Calculated properties

ζ-Nb2O5, Cd_Nb defect
functional: DD-RSH-CAM
distance from the Cd atom to its nearest neighbour, O (charge +2): 2.12 Å
displacement of the Cd atom from the lattice site (charge +2): 0.40 Å
distance from the Cd atom to its nearest neighbour, O (charge +1): 2.15 Å
displacement of the Cd atom from the lattice site (charge +1): 0.23 Å
distance from the Cd atom to its nearest neighbour, O (charge 0): 2.13 Å
displacement of the Cd atom from the lattice site (charge 0): 0.35 Å

Pb2ZrTiO6 (R3m, no. 160), Cd_Pb defect, site 3a, first coordination shell 9 × O, average site–O distance 2.77 Å
functional: DD-RSH-CAM
remark: this charge state isn't settled
distance from the Cd atom to its nearest neighbour, O (charge 0): 2.27 Å
displacement of the Cd atom from the lattice site (charge 0): 0.49 Å
distance from the Cd atom to its nearest neighbour, O (charge -1): 2.46 Å
displacement of the Cd atom from the lattice site (charge -1): 0.10 Å
distance from the Cd atom to its nearest neighbour, O (charge -2): 2.85 Å
displacement of the Cd atom from the lattice site (charge -2): 0.30 Å